Simulation summary

Q: What does ωB97X-D3(BJ) give for the gas-phase proton-transfer reaction SiHCl₂OCH₃ + CH₃OH → SiCl₂(OCH₃)₂ + H₂?
A: The activation entropy at 298 K and 1 bar (from separated reactants, singlet path) is -171.4 J/(mol K) and the zero-point contribution to the activation enthalpy (from separated reactants, singlet path) is -4.4 kJ/mol.

Q: What does ωB97X-D3(BJ) give for the gas-phase proton-transfer reaction WCl₂F₃ + HF → WClF₄ + HCl?
A: The activation entropy at 298 K and 1 bar (from separated reactants, doublet path) is -153.2 J/(mol K) and the zero-point contribution to the activation enthalpy (from separated reactants, doublet path) is -3.2 kJ/mol.